When a C atom (in C2H4O; bonded to H, O and C, and to C of the surface) of reacted MeCHO (turned into C3H7O (with CH3 from the slab, on Si)) on amorphous SiO2 with 2.1 OSiMe3 and 2.1 OH per nm² (coverage 0.69 per nm²) is calculated with r2SCAN ΔSCF on r2SCAN+rVV10 geometries (remark: its lab check passed, but had no case like this; one small patch, and a learned potential made the glass; the surface is metastable, as it has a lower form; other products may be lower), the core-level C 1s binding energy (from the vacuum level of the adsorbate-free surface, calibrated to one measured line) is 291.32 eV.